- Pd₄Sn₇Bi (P4̄3m, cubic): r²SCAN energy of formation -0.30 eV per atom
- KLiPO3F (P63): HSE06 calculated least direct gap 6.82 eV, density 2.31 g/cm³
- FeF₄ (Cmce, orthorhombic): r²SCAN+U swelling on filling with Li 20.9 %, mean voltage on filling with Li 4.83 V, mean binding energy of Li in the voids 4.83 eV per atom, Li atoms taken up per formula unit 2, energy above rivals once filled with Li 39 meV per atom
- RbLuW₂O₈ (I4̄, tetragonal): HSE06 energy of formation -2.43 eV per atom